{"compound": "HfZrO4", "space_group": "Pc", "system": "Al on Zr's site next to interstitial H, net spin 1 μB at charge -1 and 0 μB at charge -2, in a metastable form at charge -1", "method": "DD-r2SCAN + one-dimensional multiphonon theory with HSE06 coupling", "remark": "one charge is never the lowest (negative U); such values missed their lab check badly, and real capture can be far faster", "electron trapping cross-section at 300 K, direct multiphonon mechanism, trap charge -1 before capture [cm²]": 8.2e-18}